When Sr2Ti6O13 in C2/m is calculated with r2SCAN+U with independent particles and r2SCAN+U's gap, at long wavelengths, the long-wave birefringence by independent particles is 0.669 and the long-wave refractive index by independent particles is 2.73.